Computed values

Compound; Space group; Theory; Result
C20H24Mo2N2O8; P-1; r2SCAN+rVV10; "me* (DOS) 5.8 m₀; conduction-band effective DOS at 300 K 3.5e+20 cm^-3; CB1–CB2 separation 0.27 eV; valence-band density-of-states effective mass 23 m₀; effective density of states in the valence band at 300 K 2.8e+21 cm^-3; VB1–VB2 splitting 0.30 eV"
K2TlGaI4; P2/m, no. 10; r2SCAN+rVV10 shifted to the HSE06 gap; "zero-frequency electronic refractive index 2.06; ion-clamped dielectric constant 4.23; refractive index at a wavelength of 589 nm 2.15; Δn (long-wavelength limit) 0.017; Δn at 589 nm 0.022; Abbe number 15"
LaBi2O4At; P4/mmm, no. 123; r2SCAN shifted to the HSE06 gap; "refractive index for 589 nm light polarised normal to the c axis 2.85; refractive index along the c axis at 589 nm 2.61"
CsCeNiS3; Cmcm, no. 63; HSE06 hybrid DFT; calculated band gap 1.56 eV
potassium neodymium tetraphosphate; C2/c, no. 15; r2SCAN meta-GGA; "me* (DOS) 0.53 m₀; conduction-band effective DOS at 300 K 9.6e+18 cm^-3; CB1–CB2 separation 0.27 eV; mh* 6.7 m₀; valence-band density-of-states effective mass 8.5 m₀; effective density of states in the valence band at 300 K 6.2e+20 cm^-3"
Na3Ag3As2; R-3m; r2SCAN meta-GGA; VB1–VB2 splitting 0.00 eV
Pt8Ga2Sn; C2/m; r2SCAN meta-GGA; "lightness (L*) 80; color coordinate a* 1; yellowness (b*) 5; CIELAB chroma C* 5"
Y4TeSe5; C2/m; r2SCAN+rVV10; "mean Bader atomic volume of yttrium 15.7 Å³; mean Bader atomic volume of tellurium 38.3 Å³; mean Bader atomic volume of selenium 39.3 Å³"
Rb2Sc2NpSe6; C2/m, no. 12; r2SCAN+rVV10; "first-neighbor distance r(Sc–Se) 2.73 Å; first-neighbor distance r(Np–Se) 2.81 Å; first-neighbor distance r(Rb–Se) 3.38 Å"
IrPdSb; P21/m; r2SCAN meta-GGA; "elastic modulus c44 37.4 GPa; elastic modulus c55 48.5 GPa; elastic modulus c66 75.7 GPa; elastic modulus c15 -16.4 GPa; elastic modulus c25 -19.1 GPa; elastic modulus c35 -47.3 GPa"
Y2Nb3Ge4; P21/c; r2SCAN meta-GGA; "mean Bader atomic volume of yttrium 15.2 Å³; mean Bader atomic volume of niobium 16.9 Å³; mean Bader atomic volume of germanium 22.1 Å³"
Rb6LuS4; P63mc, no. 186; r2SCAN+rVV10; "mean Bader atomic volume of rubidium 32.7 Å³; mean Bader atomic volume of lutetium 16.0 Å³; mean Bader atomic volume of sulfur 42.3 Å³"
Y2PdPt; Pmn21, no. 31; r2SCAN meta-GGA; "principal component of the electric field gradient at the palladium site -7.60 ×10²¹ V/m²; (Vxx − Vyy)/Vzz at the Pd site 0.30; modulus of the palladium nuclear quadrupole coupling e²Qq/h 121 MHz; highest-frequency Pd NQR line 35.8 MHz"
TaNbC; P3m1, no. 156; r2SCAN meta-GGA; "tantalum 5d occupation number per atom 3.8; tantalum 5d band centre (filled states only, Fermi level at zero) -2.99 eV; niobium 4d occupation number per atom 4.0; niobium 4d band centre (filled states only, Fermi level at zero) -2.82 eV; carbon 2p occupation number per atom 3.2; carbon 2p band centre (filled states only, Fermi level at zero) -4.68 eV"
ScFeIn2; Cmcm, no. 63; r2SCAN meta-GGA; "principal component of the electric field gradient at the indium site 9.34 ×10²¹ V/m²; (Vxx − Vyy)/Vzz at the In site 0.11; modulus of the indium nuclear quadrupole coupling e²Qq/h 174 MHz; highest-frequency In NQR line 29.0 MHz"
ScPtIn; Pnma, no. 62; r2SCAN meta-GGA; "scandium 3d occupation number per atom 1.7; scandium 3d band centre (filled states only, Fermi level at zero) -2.33 eV; platinum 5d occupation number per atom 9.0; platinum 5d band centre (filled states only, Fermi level at zero) -3.72 eV; indium 5s occupation number per atom 1.2; indium 5s band centre (filled states only, Fermi level at zero) -6.31 eV"
Ca5Zn; P4/mmm, no. 123; r2SCAN meta-GGA; "PDOS(EF) of calcium 3d orbitals per eV per atom of Ca 0.91; PDOS(EF) of zinc 3d orbitals per eV per atom of Zn 0.007"
O3-sodium cobalt oxide; -; r2SCAN+U; "shear modulus μ 107 GPa; elastic modulus 262 GPa; Poisson's ratio ν 0.23; density 5.08 g/cc; K 156 GPa; AU 0.61"
BaCa3Al8; P3m1; r2SCAN meta-GGA; "average Bader charge of Ba 0.89 e; average Bader charge of Ca 1.29 e; average Bader charge of Al -0.59 e"
Cu2CdSiSe2S2; Fmm2, no. 42; GW (G0W0@r2SCAN); "renormalisation factor Z at the valence-band maximum 0.71; quasiparticle renormalization factor Z at the CBM 0.79"
NaTlIn2I4; P2/m, no. 10; r2SCAN+rVV10; VB1–VB2 splitting 1.55 eV
Ti2O(PO4)2; C2/m, no. 12; r2SCAN meta-GGA; "electron effective mass along b 3.4 m₀; conduction-band effective mass along the bc-plane normal 3.6 m₀; electron effective mass along c 38 m₀"
Ca3Pd7Al2; R-3m, no. 166; r2SCAN meta-GGA; average volume per atom 18.4 Å^3/atom
Y2SnSe4; Fd-3m, no. 227; r2SCAN+rVV10; "average Bader charge of Y 1.97 e; average Bader charge of Sn 1.00 e; average Bader charge of Se -1.24 e"
Sc6MgRu5; Immm, no. 71; r2SCAN meta-GGA; "unscreened plasma frequency 4.24 eV; rms electron group velocity at EF 4.55 ×10⁵ m/s; ρ0λ product 13.6 ×10⁻¹⁶ Ω m²; smallest principal plasma frequency 4.07 eV; largest principal value of ωp 4.38 eV; best-axis ρλ 13.0 ×10⁻¹⁶ Ω m²"
Rb3Eu(PO4)2; P-3m1, no. 164; r2SCAN shifted to the HSE06 gap; "zero-frequency electronic refractive index 1.66; ion-clamped dielectric constant 2.75; refractive index at a wavelength of 589 nm 1.72; Δn (long-wavelength limit) 0.003; Δn at 589 nm 0.008; Abbe number 7.3"
TlInP2Se6; P-1, no. 2; r2SCAN+rVV10; "thallium 6s occupation number per atom 1.9; Tl 6s-band center vs. VBM (occupied states) -4.05 eV; thallium 6p occupation number per atom 0.9; indium 5s occupation number per atom 1.0; In 5s-band center vs. VBM (occupied states) -5.94 eV; indium 5p occupation number per atom 1.6"
Ba2SrWN4; Pmn21, no. 31; r2SCAN meta-GGA; "first-neighbor distance r(W–N) 1.86 Å; first-neighbor distance r(Sr–N) 2.41 Å; first-neighbor distance r(Ba–N) 2.52 Å"
ordered Cs0.4K0.6H; C2/m, no. 12; r2SCAN+rVV10; "first-neighbor distance r(K–H) 2.61 Å; first-neighbor distance r(Cs–H) 3.12 Å"
TaCrPt2; P4/mmm; r2SCAN meta-GGA; "mean Bader atomic volume of tantalum 13.0 Å³; mean Bader atomic volume of chromium 10.4 Å³; mean Bader atomic volume of platinum 18.5 Å³"
CoRh2Pt9; P4/mmm, no. 123; r2SCAN meta-GGA; "average Bader charge of Co 0.79 e; average Bader charge of Rh 0.26 e; average Bader charge of Pt -0.15 e"
Sc4Ni2CuGa; R-3m, no. 166; r2SCAN meta-GGA; "reflectivity (450 nm) 46 %; reflectivity (550 nm) 37 %; reflectivity (633 nm) 33 %; reflectivity (650 nm) 34 %"